formula & space group & functional & mixing energy relative to GeSe$_{2}$ and SnSe$_{2}$ in the I$\bar{4}$2d structure [meV/atom] \\
\hline
SnGeSe4 & C2 & MACE-MPA-0 (machine-learned potential) & -1.529 \\